Computed values

1. NdCoC₂ in No. 9: r2SCAN elastic stiffness C46 4.9 GPa
2. GaNb$_{6}$Ni in Pm$\bar{3}$: r2SCAN elastic stiffness C11 332 GPa, elastic stiffness C12 106 GPa, elastic stiffness C44 62.9 GPa
3. C$_{22}$H$_{32}$NiO$_{4}$P$_{2}$S$_{4}$ in P$\bar{1}$: r²SCAN+rVV10 elastic stiffness C24 -4.0 GPa, elastic stiffness C25 1.9 GPa, elastic stiffness C26 0.8 GPa, elastic stiffness C34 -4.1 GPa, elastic stiffness C35 3.0 GPa, elastic stiffness C36 -1.2 GPa
4. MgSO$_{4}$·5H$_{2}$O in P$\bar{1}$: r²SCAN+rVV10 elastic stiffness C44 17.6 GPa, elastic stiffness C55 24.1 GPa, elastic stiffness C66 21.6 GPa, elastic stiffness C14 -0.2 GPa, elastic stiffness C15 0.5 GPa, elastic stiffness C16 2.3 GPa